DFT results

- Hf2ZrN (space group Cmmm), (100) surface, 9.6 Å film: r2SCAN+SOC work function Φ 4.13 eV
- tetragonal KNaAl2Ge2 (space group P4mm), Si_Ge defect (site 2 of 2), 6.25% Si-doped: MS2 theoretical highest occupied to lowest unoccupied eigenvalue gap 0.000 eV
- tetragonal Sc2AgZn (space group P4/mmm): r2SCAN density of electronic states g(E) within roughly 0.4 eV on either side of the Fermi level 0.754 states/eV per atom
- orthorhombic VMo5 (space group Cmmm): PBEsol density of electronic states g(E) within roughly 0.2 eV on either side of the Fermi level 0.538 states/eV per atom